Computed values

When the (11$\bar{2}$0) face of CsCrVCl$_6$ (P312) (9.3 Å film) is calculated with r²SCAN, the computed energy band gap is 0.20 eV.
When the (10$\bar{1}$1) face of Rb$_2$Sb$_2$Al$_2$O$_7$ (P$\bar{3}$m1) (12.7 Å film) is calculated with PBEsol+D3(BJ), the computed energy band gap is 2.02 eV.